Relaxed structures from a DFT study of the reaction GeH3* → GeH2* + H* (decomposition of an adsorbed fragment; the group's H moves to a surface Si atom that is three or more bonds from its site, and its Ge atom bonds to a surface Ge atom that is two bonds from its site) at the two atoms of one dimer (Si-GeH3 and Si-H) on otherwise clean Si0.5Ge0.5(001)-2×1, strained to the lattice of Si (−2.0%)

They can include metastable forms and reference structures, such as a clean host or a free molecule. Learned potentials proposed many of the starting structures, and made any amorphous part.

A slab (Ge56H38Si57), relaxed in r2SCAN+rVV10 with the first 64 atoms held:
151
Lattice="15.3748 0 0 0 15.3748 0 0 0 25" pbc="T T F"
H 1.922 0.803 6.033
H 5.766 0.766 6
H 9.609 0.803 6.033
H 13.453 0.766 6
H 1.922 3.04 6.033
H 9.609 3.04 6.033
H 5.766 3.078 6
H 13.453 3.078 6
H 1.922 4.647 6.033
H 5.766 4.647 6.033
H 9.609 4.61 6
H 13.453 4.61 6
H 1.922 6.884 6.033
H 5.766 6.884 6.033
H 9.609 6.921 6
H 13.453 6.921 6
H 1.922 8.453 6
H 5.766 8.453 6
H 9.609 8.453 6
H 13.453 8.491 6.033
H 13.453 10.728 6.033
H 1.922 10.765 6
H 5.766 10.765 6
H 9.609 10.765 6
H 1.922 12.335 6.033
H 5.766 12.335 6.033
H 9.609 12.297 6
H 13.453 12.335 6.033
H 1.922 14.571 6.033
H 5.766 14.571 6.033
H 9.609 14.609 6
H 13.453 14.571 6.033
Si 1.922 1.922 7.018
Ge 5.766 1.922 7.018
Si 9.609 1.922 7.018
Ge 13.453 1.922 7.018
Si 1.922 5.766 7.018
Si 5.766 5.766 7.018
Ge 9.609 5.766 7.018
Ge 13.453 5.766 7.018
Ge 1.922 9.609 7.018
Ge 5.766 9.609 7.018
Ge 9.609 9.609 7.018
Si 13.453 9.609 7.018
Si 1.922 13.453 7.018
Si 5.766 13.453 7.018
Ge 9.609 13.453 7.018
Si 13.453 13.453 7.018
Si 0 1.922 8.424
Ge 3.844 1.922 8.424
Si 7.687 1.922 8.424
Ge 11.531 1.922 8.424
Ge 0 5.766 8.424
Si 3.844 5.766 8.424
Ge 7.687 5.766 8.424
Ge 11.531 5.766 8.424
Ge 0 9.609 8.424
Si 3.844 9.609 8.424
Si 7.687 9.609 8.424
Si 11.531 9.609 8.424
Ge 0 13.453 8.424
Ge 3.844 13.453 8.424
Si 7.687 13.453 8.424
Si 11.531 13.453 8.424
Si 15.316 0.027 9.813
Ge 7.663 3.819 9.838
Ge 15.318 3.816 9.849
Si 3.893 3.87 9.795
Si 11.574 3.853 9.843
Ge 3.831 7.682 9.811
Ge 7.671 7.709 9.843
Ge 11.564 7.704 9.825
Si 15.36 7.684 9.818
Si -0.001 11.535 9.816
Ge 3.879 11.51 9.828
Si 7.699 11.531 9.767
Si 11.576 11.544 9.761
Si 7.668 15.373 9.801
Ge 11.524 15.338 9.875
Ge 3.84 15.37 9.881
Si 9.645 11.566 11.047
Si 1.846 0.027 11.146
Ge 1.97 3.813 11.144
Si 1.879 7.714 11.142
Si 9.629 7.684 11.143
Si 1.914 11.511 11.12
Ge 9.634 3.839 11.199
Si 9.54 15.34 11.201
Si 13.458 0.004 11.295
Ge 5.745 3.844 11.335
Si 13.42 3.834 11.316
Ge 5.733 7.678 11.324
Ge 13.493 7.705 11.305
Ge 5.83 11.541 11.283
Ge 13.471 11.551 11.268
Ge 5.795 15.357 11.339
Si 9.707 9.644 12.321
Si 1.913 1.894 12.522
Si 9.549 1.887 12.525
Ge 1.907 5.787 12.537
Si 1.932 9.626 12.467
Ge 1.897 13.447 12.497
Si 9.521 13.39 12.511
Ge 9.575 5.823 12.594
Si 13.434 1.916 12.682
Si 13.529 9.635 12.713
Si 13.492 13.483 12.71
Ge 5.719 1.913 12.828
Ge 5.762 5.775 12.843
Ge 13.47 5.753 12.791
Ge 5.756 9.618 12.759
Ge 5.803 13.424 12.851
Si 7.921 9.635 13.749
Ge 11.48 9.589 13.922
Ge 0.032 1.873 14.038
Ge 11.443 1.981 14.021
Si 0.125 9.551 13.992
Si 3.706 9.695 14.033
Ge 11.446 13.396 13.97
Ge 7.789 1.839 14.133
Si 3.676 1.988 14.079
Ge 11.433 5.8 14.147
Si 0.083 5.926 14.126
Si 3.736 13.27 14.081
Si 0.04 13.579 14.081
Ge 3.75 5.627 14.217
Si 7.827 13.423 14.181
Ge 7.764 5.867 14.254
Si 0.943 3.902 14.845
Si 2.809 7.695 14.816
Si 0.956 11.574 14.776
Ge 2.847 15.303 14.888
Ge 10.442 15.359 14.927
Si 10.812 7.784 15.3
Si 8.423 7.968 15.308
Si 8.373 11.357 15.258
Ge 10.801 11.463 15.281
Ge 8.401 3.822 15.428
Si 10.83 3.851 15.354
Si 0.581 7.78 15.523
Si 8.175 15.304 15.605
Ge 0.466 0.008 15.693
Ge 3.197 3.736 15.749
Ge 3.226 11.478 15.66
H 11.447 3.761 16.708
H 11.393 7.908 16.669
H 11.431 11.467 16.681
H 7.895 3.765 16.877
H 6.092 9.653 16.877
Ge 7.63 9.677 16.882
H 8.105 9.701 18.341

A slab (Ge56H36Si57), relaxed in r2SCAN+rVV10 with the first 64 atoms held:
149
Lattice="15.3748 0 0 0 15.3748 0 0 0 25" pbc="T T F"
H 1.922 0.803 6.033
H 5.766 0.766 6
H 9.609 0.803 6.033
H 13.453 0.766 6
H 1.922 3.04 6.033
H 9.609 3.04 6.033
H 5.766 3.078 6
H 13.453 3.078 6
H 1.922 4.647 6.033
H 5.766 4.647 6.033
H 9.609 4.61 6
H 13.453 4.61 6
H 1.922 6.884 6.033
H 5.766 6.884 6.033
H 9.609 6.921 6
H 13.453 6.921 6
H 1.922 8.453 6
H 5.766 8.453 6
H 9.609 8.453 6
H 13.453 8.491 6.033
H 13.453 10.728 6.033
H 1.922 10.765 6
H 5.766 10.765 6
H 9.609 10.765 6
H 1.922 12.335 6.033
H 5.766 12.335 6.033
H 9.609 12.297 6
H 13.453 12.335 6.033
H 1.922 14.571 6.033
H 5.766 14.571 6.033
H 9.609 14.609 6
H 13.453 14.571 6.033
Si 1.922 1.922 7.018
Ge 5.766 1.922 7.018
Si 9.609 1.922 7.018
Ge 13.453 1.922 7.018
Si 1.922 5.766 7.018
Si 5.766 5.766 7.018
Ge 9.609 5.766 7.018
Ge 13.453 5.766 7.018
Ge 1.922 9.609 7.018
Ge 5.766 9.609 7.018
Ge 9.609 9.609 7.018
Si 13.453 9.609 7.018
Si 1.922 13.453 7.018
Si 5.766 13.453 7.018
Ge 9.609 13.453 7.018
Si 13.453 13.453 7.018
Si 0 1.922 8.424
Ge 3.844 1.922 8.424
Si 7.687 1.922 8.424
Ge 11.531 1.922 8.424
Ge 0 5.766 8.424
Si 3.844 5.766 8.424
Ge 7.687 5.766 8.424
Ge 11.531 5.766 8.424
Ge 0 9.609 8.424
Si 3.844 9.609 8.424
Si 7.687 9.609 8.424
Si 11.531 9.609 8.424
Ge 0 13.453 8.424
Ge 3.844 13.453 8.424
Si 7.687 13.453 8.424
Si 11.531 13.453 8.424
Si 15.317 0.027 9.811
Ge 7.661 3.819 9.839
Ge 15.317 3.816 9.849
Si 3.892 3.871 9.795
Si 11.574 3.853 9.845
Ge 3.829 7.681 9.809
Ge 7.67 7.71 9.844
Ge 11.565 7.705 9.826
Si 15.361 7.684 9.816
Si 0 11.535 9.815
Ge 3.879 11.51 9.828
Si 7.701 11.531 9.769
Si 11.578 11.544 9.761
Si 7.67 15.373 9.803
Ge 11.522 15.338 9.877
Ge 3.839 15.37 9.88
Si 1.846 0.027 11.145
Ge 1.969 3.813 11.144
Si 1.879 7.714 11.141
Si 9.63 7.686 11.144
Si 1.914 11.511 11.12
Si 9.649 11.568 11.051
Ge 9.631 3.837 11.201
Si 9.539 15.339 11.208
Si 13.46 0.005 11.292
Ge 5.744 3.844 11.336
Si 13.421 3.834 11.316
Ge 5.73 7.678 11.319
Ge 13.495 7.703 11.303
Ge 5.83 11.541 11.283
Ge 13.473 11.551 11.267
Ge 5.794 15.357 11.337
Si 9.705 9.648 12.323
Si 1.912 1.894 12.522
Si 9.555 1.89 12.536
Ge 1.905 5.786 12.537
Si 1.931 9.626 12.466
Ge 1.897 13.447 12.496
Si 9.516 13.385 12.521
Ge 9.58 5.818 12.596
Si 13.437 1.915 12.68
Si 13.531 9.634 12.711
Si 13.497 13.484 12.706
Ge 5.714 1.911 12.826
Ge 5.757 5.777 12.841
Ge 13.471 5.754 12.791
Ge 5.751 9.615 12.756
Ge 5.799 13.425 12.85
Si 7.915 9.633 13.745
Ge 11.49 9.586 13.927
Ge 0.032 1.873 14.039
Ge 11.454 1.983 14.027
Si 0.125 9.55 13.991
Si 3.704 9.695 14.032
Ge 11.457 13.392 13.972
Ge 7.778 1.831 14.139
Si 3.674 1.989 14.08
Si 0.083 5.926 14.126
Si 3.734 13.27 14.08
Si 0.041 13.578 14.08
Ge 3.747 5.628 14.217
Ge 11.438 5.799 14.15
Si 7.818 13.419 14.183
Ge 7.754 5.875 14.254
Si 0.941 3.901 14.846
Si 2.806 7.695 14.815
Si 0.953 11.573 14.777
Ge 2.845 15.303 14.889
Ge 10.449 15.357 14.914
Si 10.811 7.781 15.301
Si 8.424 7.971 15.306
Si 8.349 11.355 15.257
Ge 10.796 11.464 15.292
Ge 8.389 3.824 15.438
Si 10.831 3.851 15.357
Si 0.578 7.779 15.525
Si 8.182 15.296 15.6
Ge 0.464 0.007 15.694
Ge 3.196 3.736 15.75
Ge 3.224 11.478 15.659
H 11.453 3.765 16.709
H 11.39 7.9 16.67
H 6.086 9.633 16.899
Ge 7.623 9.672 16.884
H 8.12 9.697 18.335
